Calculated properties

With DFT (PBEsol), we obtain for substitutional chlorine on the oxygen site (ClO) (site 3 of 4) in ordered Hf₀.₂₅Ti₀.₇₅O₂ (No. 10) (dopant: Cl, 6.25%) a net spin moment of the cell of 0.995 μB and a largest spin moment on one atom of 0.378 μB.

With PBE+U, we obtain for a MgCoO₂(100) slab (No. 31) (9.8 Å slab) (remark: not the ground state) an ionization energy of 4.49 eV.